| compound | symmetry | system | method | remark | result |
|---|---|---|---|---|---|
| NaSn₂As₂ | R3̄m | r2SCAN structure | r2SCAN + Boltzmann transport with a constant relaxation time | this method missed its lab check on Hall coefficients for a constant mean free path; without dispersion, so weakly bound layers or chains may lie too far apart; the mean Hall coefficient's sign depends on the scattering that is assumed; so anisotropic that a polycrystal's value can lie far from the mean | ordinary weak-field Hall coefficient at 295 K (negative if electron-like) (field along a) -8.21 ×10⁻¹⁰ m³/C; ordinary weak-field Hall coefficient at 295 K (negative if electron-like) (field along c) -5.50 ×10⁻¹⁰ m³/C; ordinary weak-field Hall coefficient at 295 K (negative if electron-like) (averaged over directions) -7.31 ×10⁻¹⁰ m³/C |
| amorphous Al2O3 with 7.2 OH per nm² | - | reaction [C6H6N]* + WF6 → F* + [C6H6N]WF5 at a full inhibitor layer of aniline (bound by aniline + OH* → C6H6N* + H2O; 4.5 per nm²), less one molecule per cell,, 1.11 nm² cell | r2SCAN+rVV10 | not checked against measurements; one patch of a glass that a learned potential made; the slab has a lower form | reaction energy (from the separated reactants to the separated products) -0.11 eV |
| Ru(0001) with a terrace F coverage of 8.9 nm⁻² | - | etch step *RuF3 + *F → RuF4(g) (the Ru is an adatom, and takes F from the terrace), 1.01 nm² cell | r2SCAN+rVV10 | - | Bader charge of the reacting F atom at the transition state -0.62 e |
| Ga₂O₃ with an amorphous structure | - | O atom (bonded to 3 Ga; 2.66 Å from the defect) (the lower in coupling of 2 such) at an O vacancy holding one H (charge +1; as H on metal; the missing O was bonded to 3 Ga; nearest metals Ga at 1.7 Å, Ga at 1.9 Å, Ga at 2.5 Å, Ga at 3.1 Å and Ga at 3.5 Å) | r²SCAN | such values missed their lab check; a learned potential made the glass | quadrupole coupling C_Q of ¹⁷O 3.58 MHz; field-gradient asymmetry η 0.52 |